Computed values

PET-OMat-S (machine-learned potential) gives Ti5WCu2 intermetallic in I4/mmm a frequency of the lowest Γ-point optical mode (negative values denote imaginary frequencies) of 63.69 1/cm. PBEsol predicts that SnS2 in Pna21 has an E_f of -0.3 eV/atom. Measurements on SnS2 (P-3m1) find a formation enthalpy of -167 kJ/mol (298 K).